amorphous Ga-Zn oxide (Ga:Zn = 1:1), O atom (bonded to 3 Ga and 1 Zn; 3.43 Å from the defect) at interstitial H (charge +1; as a hydroxyl; nearest metals Ga at 2.4 Å, Ga at 2.4 Å, Zn at 2.5 Å, Zn at 2.6 Å and Zn at 2.9 Å) / HSE06 on r2SCAN geometries (remark: such values missed their lab check; a learned potential made the glass; the sign means little, as η is near 1) / ¹⁷O QCC (C_Q) 3.24 MHz
In₂O₃ with an amorphous structure, O atom (of a hydroxyl; neighbours In at 2.22 Å (which has 6 O), In at 2.24 Å (4 O), In at 2.46 Å (6 O); H at 1.004 Å; 1.0 Å from the defect) at interstitial H (charge -1; as a hydroxyl; nearest metals In at 2.5 Å, In at 2.6 Å, In at 2.7 Å, In at 2.8 Å and In at 2.9 Å) / HSE06 on r2SCAN geometries (remark: such values missed their lab check; a learned potential made the glass; it may ionize in a larger cell; metals trap two of the electrons, and in HSE06 such forms are almost never as stable as charge +1; includes a lasting rearrangement of the glass) / ¹⁷O QCC (C_Q) -3.64 MHz / ηQ 0.28
amorphous Ga-Zn oxide (Ga:Zn = 2:1), O atom (bonded to 1 Ga and 2 Zn; 2.79 Å from the defect) at an O vacancy holding one H (charge +1; as H on metal; the missing O was bonded to 2 Ga and 2 Zn; nearest metals Ga at 1.7 Å, Ga at 2.2 Å, Zn at 2.5 Å, Zn at 2.5 Å and Zn at 2.9 Å) / r²SCAN (remark: such values missed their lab check; a learned potential made the glass) / ¹⁷O QCC (C_Q) 5.27 MHz / ηQ 0.60
amorphous indium zinc oxide with an atomic In:Zn ratio of 1:2, O atom (bonded to 1 In and 4 Zn; 2.72 Å from the defect) at an O vacancy (charge 0; the missing O was bonded to 3 Zn; nearest metals Zn at 1.5 Å, Zn at 1.7 Å, Zn at 1.7 Å, Zn at 2.9 Å and Zn at 3.2 Å) / LAK on r2SCAN geometries (remark: such values missed their lab check; a learned potential made the glass) / ¹⁷O QCC (C_Q) -0.91 MHz
amorphous indium zinc oxide with an atomic In:Zn ratio of 1:1, O atom (bonded to 1 In and 3 Zn; 3.32 Å from the defect) at interstitial H (charge -1; as a hydroxyl; nearest metals Zn at 2.5 Å, Zn at 2.5 Å, In at 2.6 Å, In at 2.9 Å and In at 3.1 Å) / r²SCAN (remark: such values missed their lab check; a learned potential made the glass; it may ionize in a larger cell; metals trap two of the electrons, and in HSE06 such forms are almost never as stable as charge +1; includes a lasting rearrangement of the glass) / ¹⁷O QCC (C_Q) -2.65 MHz / ηQ 0.84
amorphous In-Ga oxide (In:Ga = 2:1), O atom (bonded to 4 In; 3.48 Å from the defect) at interstitial H (charge -1; as H on metal; nearest metals In at 1.8 Å, In at 1.9 Å, In at 2.9 Å, In at 3.0 Å and Ga at 3.7 Å) / r²SCAN (remark: such values missed their lab check; a learned potential made the glass; usually not the lowest form at this charge) / ¹⁷O QCC (C_Q) 1.61 MHz / ηQ 0.60
amorphous InGaZnO₄ cooled from the melt at 3 K/ps, O atom (bonded to 2 In and 1 Zn; 3.33 Å from the defect) at an O vacancy (charge +2; the missing O was bonded to 2 In, 1 Ga and 1 Zn; nearest metals Zn at 2.3 Å, Ga at 2.3 Å, In at 2.4 Å, In at 2.4 Å and Zn at 3.7 Å) / r²SCAN (remark: such values missed their lab check; a learned potential made the glass) / ¹⁷O QCC (C_Q) 3.82 MHz / ηQ 0.46
amorphous indium zinc oxide with an atomic In:Zn ratio of 2:1, O atom (bonded to 3 In at 2.03 to 2.20 Å), defect-free, melt-quenched sample 5 / LAK on r2SCAN geometries (remark: such values missed their lab check; a learned potential made the glass) / ¹⁷O QCC (C_Q) 3.34 MHz